Computed values

We ran r2SCAN meta-GGA on Ca5Co2N6 (C2/c) and found that its mean atomic spin moment of cobalt including its induced spin density is 3.72 μ_B.

When Ra2OsO4 (I4/mmm) is calculated with r2SCAN meta-GGA, the mean atomic spin moment of osmium including its induced spin density is 1.68 μ_B.